Computed values

r²SCAN run on Y2CuAuGe2 (P3m1) finished: stiffness matrix element C11 = 191 GPa, stiffness matrix element C12 = 79.5 GPa, stiffness matrix element C13 = 70.2 GPa, stiffness matrix element C33 = 98.9 GPa, stiffness matrix element C44 = 65.0 GPa, stiffness matrix element C14 = 6.3 GPa
r²SCAN run on Ga₅Y₄Si₂ (P2/m, monoclinic) finished: stiffness matrix element C44 = 71.4 GPa, stiffness matrix element C55 = 24.0 GPa, stiffness matrix element C66 = 69.1 GPa, stiffness matrix element C15 = -4.2 GPa, stiffness matrix element C25 = 4.9 GPa, stiffness matrix element C35 = 1.0 GPa